Computed values

* reaction Ru(dmbd)(CO)3(g) + 15 O3(g) → Ru(s) + 9 CO2(g) + 5 H2(g) + 15 O2(g), dmbd: 2,3-dimethylbutadiene: rev-vdW-DF2 (remark: this method missed its lab check, putting depositions too far uphill) reaction energy without zero-point or thermal corrections -49.42 eV, ΔG at 200 °C with each gas at 1 bar -58.18 eV, ΔG at 300 °C with each gas at 1 bar -59.88 eV, ΔG at 400 °C with each gas at 1 bar -61.56 eV
* reaction 2 MoOCl3(g) + 4 HI(g) → Mo(s) + MoO2Cl2(g) + 2 I2(g) + 4 HCl(g): rev-vdW-DF2 (remark: this method missed its lab check, putting depositions too far uphill) reaction energy without zero-point or thermal corrections 0.37 eV, ΔG at 200 °C with each gas at 1 bar 0.26 eV, ΔG at 300 °C with each gas at 1 bar 0.21 eV, ΔG at 400 °C with each gas at 1 bar 0.18 eV
* reaction Ir(C2H4)2(acac)(g) + 7 HCOOH(g) → Ir(s) + 16 CO(g) + 29/2 H2(g), acac: acetylacetonate: optB88-vdW//rev-vdW-DF2 (remark: this method missed its lab check, putting depositions too far uphill) reaction energy without zero-point or thermal corrections 18.52 eV, ΔG at 200 °C with each gas at 1 bar 0.02 eV, ΔG at 300 °C with each gas at 1 bar -3.06 eV, ΔG at 400 °C with each gas at 1 bar -6.15 eV
* reaction Rh(CH2CHCHCH2)Cp(g) + 5/11 (CH3)3CNH2(g) → Rh(s) + 57/22 CH2CHCHCH2(g) + 5/11 HCN(g): RPBE//rev-vdW-DF2 (remark: this method missed its lab check, putting depositions too far uphill) reaction energy without zero-point or thermal corrections 1.30 eV, ΔG at 200 °C with each gas at 1 bar -0.32 eV, ΔG at 300 °C with each gas at 1 bar -0.63 eV, ΔG at 400 °C with each gas at 1 bar -0.93 eV